Calculated properties

| Compound | Symmetry | System | Method | Defect formation energy [eV] |
|---|---|---|---|---|
| rhombohedral Al₂Sc₂YN₅ | R3m, no. 160 | neutral Sc monovacancy (VSc) (site 2 of 2), vs. pure elements, 40 atoms/cell | DFT-PBEsol | 9.44 |